DFT results

## perovskite HfS₃Sr (Pnma, no. 62), gap: HSE06, wavelength: 450, thickness: 500
r2SCAN meta-GGA results
calculated Kane energy EP of the lowest direct interband transition: 1.47 eV

## NaTl2LuF6 (C2/m), gap: HSE06, wavelength: 589, thickness: 500
r2SCAN meta-GGA results
calculated Kane energy EP of the lowest direct interband transition: 2.93 eV